DFT results

formula  system  functional  closest Mg-W approach [angstrom]  net Bader charge of the Mg solute atom [e]  Δδ_n (normal expansion, relative to clean GB) [angstrom]
Mg at the Σ5 (210)[001] symmetric tilt boundary in body-centred cubic W  substituting for W, 1.11 solute atoms per nm²  r²SCAN  2.89  1.60  0.02